Q: What does r2SCAN on HSE06 geometries give for Cr on Ga's site in wurtzite GaN (space group P63mc) (charge -1, spin 2, about C3v symmetry, nucleus: Cr with 4 N at 2.02 to 2.10 Å, part of the defect and with the most spin) (remark: transition-metal guests' couplings missed their lab check; the orbital term is left out, and may be large; in a test radical the isotropic part was over 25% off the all-electron value)?
A: The ⁵³Cr isotropic HFCC a_iso is 16.1 MHz and the axial part (A∥ − A_iso)/2 of the ⁵³Cr hyperfine tensor is 6.34 MHz.